Computed values

formula & functional & remark & harmonic free energy of adsorption at 10 Pa and 200 °C [eV] & harmonic free energy of adsorption at 10 Pa and 300 °C [eV] & harmonic free energy of adsorption at 10 Pa and 400 °C [eV] \\
\hline
CH$_{3}$CCH on the Al/Cu-terminated (101) facet of the θ phase of CuAl$_{2}$ & RPBE//rev-vdW-DF2 & the same calculation in rev-vdW-DF2 missed its lab check on binding energies & 0.09 & 0.35 & 0.61 \\